bare anatase TiO2(101), top Ti atom (originally bonded to 5 O) carrying 1 CF3COO (the surface has 1 H on its O atoms), 1.55 nm² cell | r2SCAN+rVV10 | atomic charge of Ti from Bader analysis: 2.35 e | combined Bader charge of the ligands: -0.72 e | Δz(Ti), outward positive: 0.18 Å | d_min(Ti–surface): 1.81 Å | residual coordination number of the Ti atom to the surface: 5